DFT results

ordered MgSnS<sub>0.5</sub>Se<sub>1.5</sub> in Pmm2 by DFT-PBEsol => lowest zone-centre optic mode frequency (negative when imaginary) -33.07 cm-1
ordered InP<sub>0.5</sub>Sb<sub>0.5</sub> in R3m by DFT (LDA) => bulk modulus B<sub>0</sub> 55 GPa
scheelite SrWO4 in I41/a, -1.6% uniaxial strain along [110] by PET-MAD-S 1.6 (machine-learned potential) => strain energy E<sub>s</sub> 1.258 meV per atom, uniaxial stress (+ tensile, − compressive) -1.736 GPa
AlB5P5As in Pm by DFT (r2SCAN) => a-axis lattice constant 5.840 Å, cell parameter along the b axis 3.323 Å, c-axis length 8.264 Å, theoretical density 3.218 g/cm³, average distance from each atom to its closest neighbor 2.013 Å, lattice angle β of the conventional cell 90.21 deg